Computed values

surface step Ru(acac)2(CO)$_{2}$* → Ru(acac)2(CO)* + CO* on a slab of Ru(10$\bar{1}$5) carrying 8.9 preadsorbed H atoms per nm², 1.69 nm² cell, acac: acetylacetonate by rev-vdW-DF2 => transition-state Ru–C bond length for the bond being broken 2.67 Å, imaginary frequency of the transition state (magnitude, rigid slab) 46 cm⁻¹, q$_{ads}$(TS), net Bader charge -0.67 e, zero-point vibrational energy correction to the forward reaction barrier -0.01 eV